Calculated properties

β-Al2TiO5 (Cmcm), +2.4% biaxial strain in the (001) plane / HSE06 / theoretical band gap 4.6 eV
TiMo3W2PtAl (Pm) / r2SCAN+SOC (remark: doubtful: it includes the strain energy of another functional's geometry) / energy of formation -0.2 eV per atom